crystal & space group & functional & calculated band gap E$_{g}$ [eV] & measured \\
\hline
rutile HfO2 & P42/mnm & mBJ & 5.69 & HfO2 (phase not stated): band gap 5.8 eV \\